First-principles data

InGa5Se6 in Cm
functional: PET-OMat-S+D3(BJ) (machine-learned potential)
E<sub>form</sub>: -0.53 eV per atom

Ni<sub>2</sub>PdPtSi<sub>2</sub> in P4mm, under uniaxial strain of +1.6% in the [001] direction
functional: HSE
mean atomic volume: 12.5 Å3/atom

GaKSe<sub>2</sub> in C2/c, +2.4% (001) biaxial strain
functional: r²SCAN
longest center-to-vertex distance in the K coordination polyhedron: 3.630 Å
lattice strain Δd/d<sub>0</sub> of the (001) planes: -0.781 %

AuHf<sub>4</sub>C<sub>2</sub>S in P-6m2
functional: optB88-vdW
computed bandgap energy: 0.00 eV

NbHf<sub>2</sub>C<sub>3</sub> in P-3m1, under uniaxial strain of -0.8% in the [0001] direction
functional: MACE-MPA-0 (machine-learned potential)
strain energy: 1.143 meV per atom
uniaxial stress (+ tensile, − compressive): -3.765 GPa

bromellite (beryllium monoxide), +0.75% (11-20) biaxial strain
functional: Tersoff (force field)
strain energy: 1.328 meV per atom
mean in-plane stress σ<sub>∥</sub> (positive = tensile): 3.793 GPa

CrV<sub>7</sub> in I4/mmm, +3% (001) biaxial strain
functional: GGA-PBEsol
lowest ω<sub>opt</sub>(Γ) (< 0 if imaginary): 148.3 1/cm

Ti<sub>2</sub>LaKO<sub>6</sub> in Imm2
functional: MACE-MPA-0 (machine-learned potential)
mean atomic volume: 12.2 Å3/atom

AgFeO<sub>4</sub> in I-4
functional: optB86b-vdW
magnetization M: 0.16 μB/atom

Lu<sub>2</sub>AsBi in R-3m, keeping the La<sub>2</sub>AsBi lattice
functional: optB86b-vdW
density of states N(E) averaged over approximately E<sub>F</sub> ± 0.2 eV: 0.158 states/eV per atom
mean Fermi speed: 5.139 10⁵ m/s

WTi<sub>2</sub> in Cmcm
functional: OFR2
density of states N(E) averaged over approximately E<sub>F</sub> ± 0.2 eV: 1.269 states/eV per atom

PdSrO<sub>3</sub> in Cmcm
functional: LDA
mean atomic volume: 11.7 Å3/atom

Pd<sub>2</sub>SrP<sub>2</sub> in I4/mmm
functional: LDA
E<sub>form</sub>: -0.93 eV per atom

Al<sub>4</sub>ZrY in F-43m
functional: LDA
remark: without LO-TO splitting
highest optical phonon frequency at Γ: 444 1/cm

GaInAs<sub>2</sub> in Cm, keeping the InGaSb<sub>2</sub> lattice
functional: GGA-PBEsol
lowest ω<sub>opt</sub>(Γ) (< 0 if imaginary): 50.06 1/cm

Al<sub>3</sub>CuW<sub>4</sub> in P3m1
functional: EAM (force field)
remark: without LO-TO splitting
highest optical phonon frequency at Γ: 261 1/cm

LuSbI6 in C2
functional: MS-B86bl
computed bandgap energy: 2.66 eV

Tl2SnHg2Te4 in C2/m
functional: LDA
remark: without LO-TO splitting
highest optical phonon frequency at Γ: 134 1/cm

ScAlN<sub>2</sub> in C2/m
functional: RS-DDH
computed minimum direct energy gap: 2.319 eV

CuPdScGe<sub>2</sub> in I-4m2, (001)-plane biaxial strain: -3.6%, cell clamped out of plane
functional: HSE
remark: without LO-TO splitting
highest optical phonon frequency at Γ: 344 1/cm

In3PAsSb in P3m1
functional: LDA
lowest ω<sub>opt</sub>(Γ) (< 0 if imaginary): 33.16 1/cm

half-Heusler PtTiGe, under uniaxial strain of -0.75% in the [110] direction
functional: HSE
computed minimum direct energy gap: 2.527 eV

Al3B2As5 in Imm2
functional: PBE0
computed minimum direct energy gap: 2.160 eV
polycrystalline shear modulus in the Voigt-Reuss-Hill approximation: 63.57 GPa
Young's modulus (Voigt–Reuss–Hill average): 155.9 GPa
Poisson's ratio ν<sub>H</sub> in the Hill approximation: 0.226
Vickers hardness (empirical model): 9.599 GPa
aggregate compressional wave velocity V<sub>P</sub>: 6.538 km s⁻¹

SnCdAg<sub>2</sub>S<sub>2</sub>Se<sub>2</sub> in Fmm2
functional: r2SCAN-L
E<sub>form</sub>: -0.41 eV per atom